Simulation summary

orthorhombic GeSi₃O₈ [Immm, orthorhombic], [010] axis strained uniaxially by -4.5%; HSE06; computed band-gap energy 6.08 eV
orthorhombic Sr₂HfZrO₆ [Pmm2, orthorhombic], lattice parameters set to Sr₂HfTiO₆ values; PBE; computed band-gap energy 3.75 eV
rhombohedral Bi₃SbTe₆ [R3m, rhombohedral], ε_biax = +1% in the (0001) plane; LDA (remark: doubtful: the gap is so narrow that the bands may be crossed or inverted); computed band-gap energy 0.10 eV
Sn3Ge3Si6N16 [P1], -2.25% biaxial strain in the (010) plane; r2SCAN; computed band-gap energy 3.24 eV
orthorhombic TiMo₂Si₆ [C222, orthorhombic], strained +4.5% in shear between [010] and [001]; r2SCAN; computed band-gap energy 0.00 eV
AuAg2Bi2 [Cmce], -2.4% biaxial strain in the (100) plane; r2SCAN; computed band-gap energy 0.00 eV
rhombohedral PTO (PbTiO₃) [R3m, rhombohedral]; HSE06; computed band-gap energy 3.61 eV
tetragonal K₂OsI₅Br [I4mm, tetragonal]; PBE; computed band-gap energy 0.00 eV